We ran r²SCAN+rVV10 with HSE06 band edges on Si incorporated on the S sublattice in triclinic Ge₄SSe₃ (space group P1̄) (an ordered alloy) (remark: a further charge may be stable) and found that its minimum stable charge state is -2 e.
We ran r²SCAN+rVV10//rev-vdW-DF2 on MoI₄ on CH₃-precovered (6.5 nm⁻²) Si-terminated tetragonal MoSi₂(112) (1.24 nm² cell) (remark: the same calculation in rev-vdW-DF2 missed its lab check on clean surfaces; the surface itself rearranges; an adsorbed state may be short-lived; it may split as it lands; the layer has a lower arrangement that the search missed; may include a further rebuilding of the surface; it binds differently on the clean surface) and found that its coverage-induced change in adsorption energy from the clean surface (positive if weaker) is 2.96 eV.